[GFN1-xTB (tight binding)] B4As3N in P-43m: polycrystalline transverse sound velocity = 5.350 km s⁻¹, Debye temperature ΘD from the average sound velocity = 782.9 K
[PET-MAD-S 1.6+D3(BJ) (machine-learned potential)] monoclinic YInSc5N7 in Cm: polycrystalline transverse sound velocity = 5.192 km s⁻¹, Debye temperature ΘD from the average sound velocity = 748.5 K